First-principles data

SiO2 in P6222, +3% [0001] uniaxial strain, lateral dimensions fixed by PBEsol -> E_strain 7.106 meV per atom, uniaxial stress (tension positive) 5.653 GPa
GeSi4C5 in I-4m2, +2.4% uniaxial deformation along [110] by GFN1-xTB (tight binding) -> E_strain 4.894 meV per atom, uniaxial stress (tension positive) 5.786 GPa
hexagonal BN, -1.5% uniaxial deformation along [0001] by rev-vdW-DF2 -> E_strain 0.380 meV per atom, uniaxial stress (tension positive) -0.593 GPa
CsKTeCl6 in F-43m, +2% uniaxial strain along [110] by PET-MAD-S 1.6 (machine-learned potential) -> E_strain 0.612 meV per atom, uniaxial stress (tension positive) 0.308 GPa